{"formula": "Si: silicon with 1 C, 1 F and 1 H added, and 3 Si removed, in charge state −1, structure 117fd5", "xc": "r2SCAN meta-GGA", "E − E_start [eV]": -2.91}